- ordered Cd0.8Zn0.2S (space group R3m, rhombohedral): HSE06 calculated smallest valence-to-conduction band separation at the same k-point 2.23 eV
- (10-14)-oriented CeRbTe2 surface (space group R-3m, rhombohedral): r²SCAN+rVV10 VBM depth below vacuum 3.99 eV
- PtGe2 (platinum digermanide) (space group Pnnm, orthorhombic), (110) surface plane: r²SCAN work function φ 4.44 eV
- MnMgBi2O6 (space group R3, rhombohedral): r²SCAN+U shear modulus 61 GPa, E 155 GPa
- RuZn16Si15O48 (space group P1, triclinic): r²SCAN volume per atom 11.1 Å³/atom
- (101)-oriented Cu2Li3O4 surface (space group C2/m, monoclinic): r²SCAN work function φ 3.82 eV
- Pt3Fe5 (space group P4/mmm, tetragonal): r²SCAN (remark: the magnetic order is undecided) maximum magnetic moment on an individual atom 3.31 μ_B, μ_0M_s 1.77 T, abs(P(EF)) 62 %, energy advantage of parallel spin alignment over the best alternative arrangement 2 meV per magnetic atom
- IrSc15Ge32 (space group Cm, monoclinic), dilute Ir impurity: r²SCAN (remark: with the Ir on Ge) solution energy E_sol of the solute 0.20 eV, dopant solution energy at the solubility limit 1.52 eV, solute misfit volume ΔV -0.1 Å3
- (001)-oriented NbTi4SiSb2 surface (space group I4/mcm, tetragonal): r²SCAN work function φ 3.84 eV
- SnCd11Mg4Te16 (space group I-42m, tetragonal): HSEsol bandgap calculated with spin–orbit coupling (SOC) 1.18 eV, crystallographic density Dx 5.28 g/cm^3, signed distance to the hull of all other phases (positive above) 34 meV per atom
- Lu8MnGe3O20 (space group P1): HSE06 calculated bandgap 2.93 eV
- 3R-tantalum(IV) selenide (space group R3m, rhombohedral): r²SCAN+rVV10 exfoliation energy 22.35 meV/Å^2